Calculated properties

Compound & Space group & Case & Functional & Remark & Result \\
\hline
a-Ga-Zn-O (cation ratio Ga:Zn = 2:1) & - & O atom (bonded to 3 Ga; 3.96 Å from the defect) at an O vacancy with one H 3.4 Å away (charge +1; as H on metal; the missing O was bonded to 2 Ga and 1 Zn; the metals nearest to the vacant site are Ga at 1.7 Å, Ga at 2.0 Å, Zn at 2.1 Å, Ga at 3.3 Å and Zn at 3.4 Å) & r2SCAN meta-GGA & not checked against measurements; a learned potential made the glass; without the cell's charged background, about 0.2 eV higher per unit of positive charge; with the core hole its sign may differ & initial-state chemical shift of the O 1s binding energy from its mean in the defect-free film 0.61 eV; O 1s binding energy shift without final-state effects, relative to the same atom in the absence of the defect -0.13 eV \\
(101) surface of α-cristobalite SiO₂ with 4.9 Q³ silanols/nm² & - & band of the scissor of CH2 bonded to two C (mixed with the bend of CH bonded to two C and Ru; 2 modes per cell) at the reacting site after the step Ru(chd)(CO)3 → Ru(chd)(CO)2* + CO (chd = 1,3-cyclohexadiene), simulation cell of 1.6 nm² & GGA-PBEsol & such values missed their lab check in r2SCAN+rVV10; the product may have lower forms & intensity-weighted mean harmonic frequency 1430 cm^-1 \\
gas-phase abstraction pathway from Si(CH₃)₄ + F to Si(CH₂)(CH₃)₃ + HF & - & - & CCSD(T)//ωB97X-D3(BJ) & - & enthalpy change of the reaction at 298 K -143.6 kJ/mol \\
Mg-doped 180° (100) domain wall (Mg on the Hf site) in the polar orthorhombic Pca2_1 phase of HfO₂ & - & tetragonal mode preserved across the wall, polar layers in registry, charge state -2, defect at (0, 0, 0) in the nonpolar parent cell, one defect per 51 Å² of wall & r²SCAN on r²SCAN+rVV10 geometries & not checked against measurements; uncorrected for its images' field, which can attract the wall & absolute domain-to-domain energy difference of the defect 0.007 eV \\
cubic indium(III) oxide & - & pair made of Mo substituting for In and an interstitial F atom, lowest-energy configuration for each charge state & HSE06 hybrid DFT & the supercell may bias an open shell's anisotropy; not checked against measurements & shift of the defect formation energy on -1.5% hydrostatic volume change, q = +1, Fermi level pinned at the valence band maximum 21 meV; shift of the defect formation energy on +1.5% hydrostatic volume change, q = +1, Fermi level pinned at the valence band maximum -18 meV; ΔEf at -2% biaxial strain in the (001) plane, lowest-energy defect orientation, q = +1, EF = E_VBM 45 meV; ΔEf at +2% biaxial strain in the (001) plane, lowest-energy defect orientation, q = +1, EF = E_VBM -28 meV; change in defect formation energy at -1% strain under uniaxial stress along [110] for charge state +1, most favorable orientation, Fermi level at the VBM -15 meV; change in defect formation energy at +1% strain under uniaxial stress along [110] for charge state +1, most favorable orientation, Fermi level at the VBM -41 meV \\
reaction RhCl(PF₃)₂* + Si* → Rh(PF₃)₂* + SiCl* on the Rh(100) surface & - & - & rev-vdW-DF2 & this method puts whole depositions too far uphill; a bond is so stretched that an adsorbate may be little more than its pieces; a ligand is bound by another atom than usual & energy of reaction with all species adsorbed separately -0.11 eV \\
otherwise clean Ge(001)-2×1 with in-plane strain ε∥ = −3.0% & - & reaction PH2* → PH* + H* (decomposition of an adsorbed fragment; the group's H moves to a surface Ge atom that is two bonds from its site, and its P atom bonds to a surface Ge atom that is two bonds from its site) at the two atoms of one dimer (Ge-PH2 and Ge-H), surface supercell of 2.41 nm² & rev-vdW-DF2//r²SCAN+rVV10 & r2SCAN+rVV10 missed its lab check on barriers; may be too high, as neighbouring dimers tilt alike at a saddle & Ea 1.16 eV; reverse activation energy 0.71 eV \\
initially bare monoclinic ZrO2(-111), then modified (O replaced by 2 F: 6.8 per nm²) & - & recoil ejection of ZrF from the surface, kick along the outward normal to the group ZrF as a whole with ligands that it shared with its neighbours, which has 4 Zr-O, 3 Zr-F and 1 F-Zr bonds to the surface and whose Zr lies 2.95 Å below the highest atom, 1.33 nm² cell at 0 K, one trajectory after a recoil of 14.21 eV & r²SCAN molecular dynamics & may be off, as the trajectory didn't conserve energy well & ΔE_pot at 10.39 fs 1.66 eV; ΔE_pot at 22.52 fs 3.65 eV; ΔE_pot at 36.25 fs 5.06 eV; ΔE_pot at 50.49 fs 6.42 eV; ΔE_pot at 67.66 fs 7.45 eV; ΔE_pot at 86.18 fs 7.45 eV \\
h-boron nitride & - & pair made of a B-on-N antisite defect and a N-on-B antisite defect, at the measured lattice, charge -1, spin 1/2, about C1 symmetry, nucleus: B with 3 N at 1.41 to 1.43 Å, 2.37 Å from the atom with the most spin & r²SCAN on HSE06 geometries & this charge is never the stable one; in a test radical the isotropic part was over 25% off the all-electron value & isotropic hyperfine parameter a for ¹¹B 4.98 MHz; A_dip(¹¹B) (A∥ = A_iso + 2A_dip) 1.93 MHz \\
zinc-blende gallium(III) arsenide & F4̄3m, #216 & Os substituting for Ga, charge 0, spin 1/2, about C3v symmetry, nucleus: Os with 4 As at 2.38 to 2.40 Å, part of the defect and with the most spin & DD-PBE0 on HSE06 geometries & transition-metal guests' couplings missed their lab check; sensitive to the k-mesh; much of the isotropic part may be the PAW potential's error; the PAW potential made test molecules' isotropic parts too large; the orbital term is left out, and may be large; the isotropic part lacks core polarization & ¹⁸⁹Os HFC constant a_iso -66.4 MHz \\
bare amorphous InGaZnO4 & - & one impact of a neutral 15 eV Ar atom, incident along the normal, aimed at a point 0.1 Å from the middle of the widest gap between the top atoms, on a line that passes 1.13 Å from O 1.8 Å below the top and 1.83 Å from Zn 2.4 Å below the top, slab at 0 K, at the moment of the greatest force on the projectile & r²SCAN molecular dynamics & the total energy wasn't well conserved; one trajectory, not a mean; a learned potential made the glass & kinetic energy of the projectile 9.92 eV \\
W substituting for Co at the coincidence interface of Si-terminated CoSi2(111) with N-terminated WC-type TaN(0001) & - & substituting for Co 1.0 Å from the interface plane, one solute atom per 0.86 nm², matched at 7:12 surface cells, rotated by 10.9°, TaN strained by -2.2% and -2.2% & r2SCAN meta-GGA & not checked against measurements; an idealized interface, with no sites tried inside the TaN; a lower structure may exist; the clean interface may be only metastable & segregation energy from its most stable form, off the lattice sites beside an empty Co site, in bulk CoSi2 (negative if bound) -2.43 eV \\